Computed values

Task: estimate the r2SCAN+rVV10 result for a surface O atom (bonded to 3 Zn, and to Sn of the adsorbate; 0.2 Å above the adsorbate-free surface's top heavy atom) beside the adsorbed product of the step Sn(NMe2)4 → Sn(NMe2)3* + NMe2* on clean wurtzite ZnO(10-10) (coverage 0.75 per nm²) (remark: the product may have lower forms).
Answer: smallest bond length d(O–Zn) 2.01 Å, maximum O–Zn bond length 2.20 Å and O–Sn(ads) bond length 2.09 Å